Calculated properties

Formula; Space group; System; Theory; Remark; Specific surface energy [J/m^2]
ScAuAg; P4/nmm; (100) surface, 8.8 Å film; optB88-vdW; doubtful: it includes the strain energy of another functional's geometry; 1.69
Bi3Pt2Mg8; Cmmm, #65; (110)-oriented surface, 15.3 Å thick film; GGA-PBEsol; -; 0.68
PdLa2Ge2; C2/m, #12; (010)-oriented surface, 4.4 Å thick film; GGA-PBEsol; -; 1.17
Tl5LaS4; C2/m, #12; (110)-oriented surface, 8.1 Å thick film; r²SCAN; -; 0.39